compound & symmetry & case & theory & E_ads of CO (this calculation's functional) [eV] \\
\hline
NaErCl₄ (010) & P2/c & - & r²SCAN+rVV10 & -0.31 \\
K₂HoCl₅ (101) & Pnma & - & r²SCAN+rVV10 & -0.33 \\
PbZnF₆ (011̄2) & R3̄ & - & DFT (r2SCAN) & -0.41 \\
Li3ErCl6 & P321 & (10-10) surface & r²SCAN+rVV10 & -0.68 \\
PbZrF₆ (lead hexafluorozirconate) & Cmme & (110) face & DFT (r2SCAN) & -0.23 \\